Calculations on Nb2GaC (R3m) with PBEsol yield a volume of 14.1 Å³/atom.